Simulation summary

With MACE-MPA-0 (machine-learned potential), we obtain for Mg2GeSiO6 (Cc) a formation energy of -2.63 eV per atom.
Calculations on the Nb-Au compound NbAu2 (Fd-3m, no. 227) with WC (remark: doubtful: it includes the strain energy of another functional's geometry) yield a formation energy of 0.31 eV per atom.
Calculations on As3Se3O (P6_3/m, no. 176) with DFT-PBEsol yield a formation energy of -0.24 eV per atom.
Calculations on the strontium tin selenide SrSn2Se3 (Immm, no. 71) with DFT-PBEsol yield a formation energy of -0.96 eV per atom.
Calculations on ordered SrIrGe0.5Si0.5 (P4mm, no. 99) with DFT-r2SCAN yield a formation energy of -0.76 eV per atom.
Calculations on ZrW2SeS5 (Cm, no. 8) with DFT (LDA) (remark: doubtful: it includes the strain energy of another functional's geometry) yield a formation energy of -0.94 eV per atom.
Calculations on the Mo-Ag-Cu compound Mo3Ag4Cu (P2/m, no. 10) with DFT-r2SCAN yield a formation energy of 0.53 eV per atom.
Calculations on Ti4AlC2S (P-6m2, no. 187) with DFT-PBEsol yield a formation energy of -1.07 eV per atom.
Calculations on the Nb-Co-Al compound Nb2Co4Al3 (P-3m1, no. 164) with DFT-PBEsol yield a formation energy of -0.35 eV per atom.
Calculations on the Pt-Co compound PtCo3 (Imm2, no. 44) with DFT (LDA) yield a formation energy of -0.01 eV per atom.
With optB88-vdW, we obtain for the yttrium carbide YC (P-6m2, no. 187) a formation energy of 0.20 eV per atom.
Calculations on the Sc-Ru-Pt compound Sc6Ru3Pt2 (Immm, no. 71) with PET-OMat-S (machine-learned potential) yield a formation energy of -0.74 eV per atom.
Calculations on the scandium copper oxide ScCuO3 (R-3c, no. 167) with DFT-HSE06 (remark: doubtful: it includes the strain energy of another functional's geometry) yield a formation energy of -1.71 eV per atom.
Calculations on Ba2GaO3Br (P4/nmm, no. 129) with DFT-PBEsol yield a formation energy of -2.45 eV per atom.
Calculations on the U-Rh-Ga compound URhGa5 (P4/mmm, no. 123) with PET-OMat-S (machine-learned potential) yield a formation energy of -0.44 eV per atom.
With r²SCAN+SOC, we obtain for the Mg-Ag-Al-Sn compound Mg8Ag6AlSn (I4/mmm, no. 139) (remark: doubtful: it includes the strain energy of another functional's geometry) a formation energy of -0.15 eV per atom.
Calculations on the Ti-Mo-Ni-Co compound TiMoNiCo5 (Pmm2, no. 25) with DFT-r2SCAN (remark: doubtful) yield a formation energy of -0.04 eV per atom.
Calculations on the calcium palladium tin germanide CaPdSnGe (R3m, no. 160) with vdW-DF2 yield a formation energy of -0.45 eV per atom.
Calculations on the zirconium tantalum nitride Zr4TaN4 (I4/m, no. 87) with PET-OMAD-S (machine-learned potential) yield a formation energy of -1.72 eV per atom.
With DFT-r2SCAN, we obtain for Ni7Sb (Fm-3m) (remark: doubtful: it includes the strain energy of another functional's geometry) a formation energy of 0.00 eV per atom.
Calculations on Ga2Al3BAs6 (Cm, no. 8) with DFT-PBEsol yield a formation energy of -0.22 eV per atom.
Calculations on Lu4CSeS (Imma) with DFT-PBEsol yield a formation energy of -1.17 eV per atom.
Calculations on the Pt-Al-Sn compound Pt9AlSn2 (P4/mmm, no. 123) with DFT-PBEsol yield a formation energy of -0.51 eV per atom.
With PET-OMAD-S (machine-learned potential), we obtain for Sc3BN4 (P-6m2) a formation energy of -1.10 eV per atom.